Zn2SnMgO4 (Cm, monoclinic), uniaxial ε_[001] = +4.5%, ε_⊥ = 0 by LDA -> CBM effective mass 0.23 m_e
In2SeS (P-6m2, hexagonal), biaxial ε_∥ = +1%, (0001) plane by r2SCAN+D3(BJ) -> CBM effective mass 0.14 m_e
SiWO5 (Pm, monoclinic), biaxial ε_∥ = +1%, (001) plane by rev-vdW-DF2 (remark: doubtful) -> CBM effective mass 2.31 m_e
SnC2O6 (C222) by r²SCAN -> CBM effective mass 0.66 m_e
Si2CN4 (Aea2), +3.6% biaxial strain in the (001) plane, other dimensions held by GFN1-xTB (tight binding) -> CBM effective mass 1.48 m_e
Ga4InN5 (R3m, rhombohedral), biaxial ε_∥ = -3%, (0001) plane by GGA-PBEsol -> CBM effective mass 0.12 m_e
Zn5SSe2Te2 (Imm2, orthorhombic), uniaxial ε_[100] = -2.4%, ε_⊥ = 0 by LDA -> CBM effective mass 0.09 m_e
Pb2TiSnO6 (I4mm), -0.8% biaxial strain in the (001) plane by LDA -> CBM effective mass 0.31 m_e